{"compound": "ZrS₂ (zirconium disulfide)", "system": "2D sheet, bilayer, parallel stacking, S above subsurface S", "method": "PBE+D3(BJ)", "E_vac − E_CBM [eV]": 5.4}
{"compound": "Bi₂S₃ (bismuth sulfide)", "system": "2D sheet, bilayer, 180° twist, S on top of S", "method": "PBE+D3(BJ)", "E_vac − E_CBM [eV]": 5.3}
{"compound": "BiSbSe₃", "system": "2D sheet, bilayer, 180° twist, Se on top of Sb", "method": "r²SCAN+rVV10", "remark": "doubtful", "E_vac − E_CBM [eV]": 4.9}
{"compound": "MoSe₂ (molybdenum diselenide)", "system": "2D sheet, bilayer, 180° twist, Se on top of Se", "method": "rev-vdW-DF2", "E_vac − E_CBM [eV]": 4.1}
{"compound": "GaInS₂", "system": "2D sheet, bilayer, 0° twist, S at the hollow site", "method": "PBE+D3(BJ)", "remark": "doubtful", "E_vac − E_CBM [eV]": 4.2}
{"compound": "BiSbSe₂Te", "system": "2D sheet, parallel bilayer, Se-on-Sb stacking", "method": "HSEsol", "remark": "doubtful", "E_vac − E_CBM [eV]": 4.7}
{"compound": "WSeTe", "system": "2D sheet, parallel bilayer, Se-on-W stacking", "method": "r2SCAN", "remark": "doubtful", "E_vac − E_CBM [eV]": 3.2}
{"compound": "GeSb2STe3", "system": "sheet", "method": "r2SCAN", "remark": "doubtful", "E_vac − E_CBM [eV]": 4.1}
{"compound": "BiAsSe₂Te", "system": "2D sheet, bilayer, 180° twist, Te on top of Se", "method": "r2SCAN", "remark": "doubtful", "E_vac − E_CBM [eV]": 5.3}
{"compound": "PbBr2", "system": "sheet, two layers, parallel, Br over Pb", "method": "PBEsol", "E_vac − E_CBM [eV]": 4.3}
{"compound": "SbBiSeTe₂", "system": "2D sheet, parallel bilayer, Te-on-Se stacking", "method": "PBE+D3(BJ)", "remark": "doubtful", "E_vac − E_CBM [eV]": 4.4}
{"compound": "Sb₂SeTe₂", "system": "2D sheet", "method": "PBE+D3(BJ)", "remark": "doubtful", "E_vac − E_CBM [eV]": 4.6}
{"compound": "WSSe", "system": "sheet, two layers, parallel, S over W", "method": "HSE06", "remark": "doubtful", "E_vac − E_CBM [eV]": 3.1}
{"compound": "PtSSe", "system": "2D sheet", "method": "LDA", "remark": "doubtful", "E_vac − E_CBM [eV]": 4.8}
{"compound": "InSe", "system": "sheet, two layers, turned 180°, Se over a hollow", "method": "PBE+D3(BJ)", "E_vac − E_CBM [eV]": 4.6}
{"compound": "InS (indium monosulfide)", "system": "2D sheet, bilayer, 180° twist, S on top of S", "method": "optB88-vdW", "E_vac − E_CBM [eV]": 5.1}